Calculated properties

| formula | symmetry | method | volume [Å³ per atom] |
|---|---|---|---|
| MnCu4S5 | I-4 | MACE-MPA-0 (machine-learned potential) | 18.0 |
| V5Pd | Cmmm | r²SCAN | 13.5 |